- bare Mo(110) surface, band of the Al-C stretch of CH3 bonded to Al and Mo (mixed with the Mo-C stretch of CH3 bonded to Al and Mo; one mode per cell) at the reacting site after the step AlHMe2 → AlMe2* + H*, simulation cell of 1.1 nm²: PBEsol (remark: not checked against measurements; the product may have lower forms) integrated IR absorption intensity per cell, polarised along the surface normal 3.7 km/mol
- hydroxylated (-111) surface of monoclinic HfO2 (2.3 terminal OH/nm², 2.3 bridging OH/nm², 2.3 H2O/nm²), Hf atom (bonded to 4 Cl, and to 2 O of the surface) of intact adsorbed HfCl4, θ = 0.76 nm⁻²: r2SCAN ΔSCF on r2SCAN+rVV10 geometries (remark: not checked against measurements; a bond of the surface opens; less sure for a transition metal in a compound) Hf 4f7/2 core-level shift with respect to Hf bound to 4 Cl atoms in gaseous HfCl4 -2.31 eV, initial-state contribution to the hafnium 4f7/2 chemical shift from hafnium with 4 bonded chlorine neighbours in HfCl4 vapour -1.12 eV, final-state contribution to the Hf 4f7/2 core-level shift relative to Hf bonded to 4 Cl in gas-phase HfCl4 -1.19 eV
- product complex of the gas-phase protolysis TaCp(CO)4 + PH3 → Ta(PH2)(CO)4 + CpH, in the singlet electronic state: ωB97M-V//ωB97X-D3(BJ) (remark: not checked against measurements) H − H(separated reactants) at 298 K 84.9 kJ mol⁻¹
- aqueous conversion of [Cu(C6H5O3)(H2O)4]⁺ (octahedral, doublet, ligand bound by 1 carbonyl O and 1 phenolic O) to [Cu(C6H5O3)(H2O)2]⁺ (square planar, doublet, ligand bound by 1 carbonyl O and 1 phenolic O), balanced by liquid water; ligand, in any protonation state: maltolate: LC-ωPBE-D3(BJ)/SMD//B3LYP-D4 with no outer waters (remark: not checked against measurements) standard ΔG at 25 °C -7.9 kJ mol⁻¹
- ZrHI3* → ZrI3* + H* over the clean Al-terminated D023-ZrAl3(110) surface: optB88-vdW//rev-vdW-DF2 (remark: this method puts whole depositions too far uphill) reaction energy relative to isolated adsorbed species, without coadsorbate interactions 0.47 eV
- amorphous mixed oxide of indium, gallium and zinc in the atomic proportions 1:2:1, Ga atom (bonded to 5 O at 1.87 to 2.05 Å), non-defective cell, melt-quench realization 7: LAK on r2SCAN geometries (remark: such values missed their lab check; a learned potential made the glass) NQCC C_Q for Ga-71 9.1 MHz
- the gas-phase ligand exchange GaF3 + Si(CH3)3(N(CH3)2) → Ga(N(CH3)2)F2 + SiF(CH3)3: CCSD(T)//ωB97X-D3(BJ) (remark: not checked against measurements) enthalpy change from reactants to products at 298 K -80.2 kJ mol⁻¹
- NF3 on hydroxylated wurtzite-phase ZnO(0001) carrying 5.6 μ-OH groups per nm², not dissociated, surface concentration 0.92E14 cm-2: r2SCAN+rVV10 (remark: the slab has an unscreened polarization field; at best metastable, as a reacted form is lower in r2SCAN+rVV10) surface deformation energy 0.00 eV, distortion energy of the adsorbate, E_dist,ads 0.00 eV, adsorbate-slab interaction energy, excluding deformation energies -0.33 eV, nonlocal correlation contribution to the adsorption energy (dispersion) -0.19 eV, ΔZPE of adsorption 0.02 eV, maximum harmonic frequency of the adsorbate 1026 1/cm
- amorphous ternary oxide containing indium and zinc in a mole ratio of 5 to 1, O atom (neighbours Zn at 1.98 Å (which has 5 O), Zn at 2.02 Å (4 O), In at 2.11 Å (6 O), In at 2.40 Å (6 O)), non-defective cell, melt-quench realization 7: r2SCAN ΔSCF (remark: not checked against measurements; a learned potential made the glass) O 1s core-level shift (CLS) from the mean O binding energy in the pristine film -0.16 eV
- Si (elemental silicon), Sn-Te pair (Sn_Si–Te_Si), global-minimum configuration found for each charge state: HSE06 (2+/+) charge transition level above the VBM 0.76 eV, dε(+2/+1)/dP, referenced to the VBM -9 meV/GPa, pressure coefficient of the (+2/+1) transition level relative to the conduction band, as depth below the CBM -9 meV/GPa
- cleavage of the Ti–N bond in Ti(OH)3-NHTi(OH)3 by HO2⁻ in aqueous solution, the O-O bond of the attacking HO2⁻ staying whole, Ti(OH)3-NHTi(OH)3 modelling oxidized Ti nitride surfaces, pathway with the entering group first bound to the metal, at 1 M etchant with 3 more explicit waters: LC-ωPBE-D3(BJ)/SMD//B3LYP-D4 (remark: this method missed its lab check; includes the metal's uptake of water; the metal may hold too few waters; forms with a further bridge, which can be much lower, were left out) G_rel of the reactant complex (RC) at 25 °C, with the infinitely separated reactants set to zero -73.2 kJ mol⁻¹, ΔG‡(TS1) vs. separated reactants (Ti–O formation, 25 °C) -50.9 kJ mol⁻¹, ΔG(INT1) at 25 °C relative to separated reactants (scissile bond intact, incoming non-water ligand coordinated to the metal) -60.8 kJ mol⁻¹, G(INT2) − G(separated reactants) at 25 °C (bond intact, new non-aqua ligand on the metal) -80.5 kJ mol⁻¹, free energy of the third activated complex (H transfer) relative to the sum of the individual reactant free energies at 25 °C -75.2 kJ mol⁻¹, Gibbs free energy of the third intermediate (bond intact, new non-water ligand on the metal) relative to the separated reactants at 25 °C -101.1 kJ mol⁻¹
- amorphous ternary oxide containing indium and zinc in a mole ratio of 2 to 1, In atom (bonded to 6 O at 2.08 to 2.29 Å), non-defective cell, melt-quench realization 3: LAK on r2SCAN geometries (remark: such values missed their lab check, which had only other elements; a learned potential made the glass) ¹¹⁵In nuclear quadrupole coupling constant (C_Q) -151 MHz
- TiN(111), with a full layer of NH in the places of the next N, F atom (in F4S, which has no bond to the surface; bonded to S; one of 2 alike) of reacted SF6 (split into F4S (with no bond to the surface) and 2 × F (on Ti)), coverage 1.08 per nm²: r2SCAN ΔSCF on r2SCAN+rVV10 geometries (remark: not checked against measurements; an idealized termination; other products may be lower; a charge-transfer final state, so the main line may lie higher) ΔBE(F 1s) vs. F bonded to S in SF6(g) (adsorbate-free surface work function Φ added) -4.80 eV, electronic relaxation part of the work-function-corrected fluorine 1s XPS shift vs. F attached to S in SF6 vapour (Φ of the adsorbate-free surface added) -3.12 eV
- GaP (F-43m) with Sn on 6.25% of the Ga sites (1.5×10²¹ cm⁻³), periodic array of neutral dopants, at the undoped r2SCAN lattice, no spin-orbit coupling: TASK on r2SCAN geometries (remark: the same calculation in HSE06 missed its lab check) theoretical E_g(charged) − E_g(neutral) for the undoped host with as many extra electrons in jellium -0.051 eV
- Al2O3 on (0001)-oriented Al0.25Ga0.75N, O atom (bonded to 3 Al at 1.78 to 2.05 Å; 2.3 Å from the defect's centre; 3.4 Å into the amorphous Al2O3 from the interface at the Ga face (0001) of Al0.25Ga0.75N) at an O vacancy (charge 0; 2.7 Å into the amorphous Al2O3 from the interface at the Ga face (0001) of Al0.25Ga0.75N) in a stack: HSE06 ΔSCF (remark: atoms' shifts narrowly missed their lab check; one small model of the interface; the glass has partly ordered; atoms move off their sites) O 1s core-level shift with respect to the mean binding energy in the interior of a-Al2O3 without the defect -0.50 eV
- amorphous mixed oxide of indium, gallium and zinc in the atomic proportions 1:3:6, Zn atom (bonded to 4 O; 3.08 Å from the defect) at an O vacancy (charge 0; the missing O was bonded to 2 Ga and 1 Zn; nearest metals Ga at 1.0 Å, Ga at 2.0 Å, Zn at 2.4 Å, Zn at 3.1 Å and Zn at 3.6 Å): r2SCAN (remark: not checked against measurements; a learned potential made the glass; with the core hole its sign may differ) initial-state Zn 1s core-level binding energy shift relative to the Zn average in the defect-free film -0.14 eV, defect-induced initial-state shift in the Zn 1s binding energy of the same atom -0.09 eV